DFT results

the [Pt(C<sub>3</sub>H<sub>4</sub>N<sub>2</sub>)(OH)<sub>4</sub>(H<sub>2</sub>O)] species in an aqueous medium (octahedral, singlet, ligand bound by 1 ring N, protonated at ring N; ligand, in any protonation state: pyrazole) was studied in ωB97M-V/SMD//B3LYP-D4 with no outer waters, where its Wiberg bond order from Pt to the ligand's ring N equals 0.39, its lowest Wiberg bond order from Pt to hydroxide equals 0.45, its highest Wiberg bond order from Pt to hydroxide equals 0.61 and its Wiberg bond order from Pt to water equals 0.27.